Calculated properties

N₈Pa₃Rb₃U (R3̄m, rhombohedral) | r2SCAN+SOC | r2SCAN gap with the coupling: 1.32 eV
HfN₂Zn (I4̄2d, tetragonal) | r2SCAN+SOC | r2SCAN gap with the coupling: 2.51 eV
BeLa₃S₇Sb (P6₃, hexagonal) | r2SCAN+SOC | r2SCAN gap with the coupling: 1.76 eV
Ag₂Br₆NaY (R3, rhombohedral) | r2SCAN+SOC | r2SCAN gap with the coupling: 2.85 eV